Simulation summary

Formula, Symmetry, Case, Method, Lattice parameter a [Å], Length of lattice vector c [Å], avg. dopant–NN distance (4 neighbors) [Å], Volume change per atom [%]
Cu2SeBr, "R3m, No. 160", "Cl(Br), doped with 25% chlorine", r²SCAN, 3.863, 19.68, 2.413, -1.764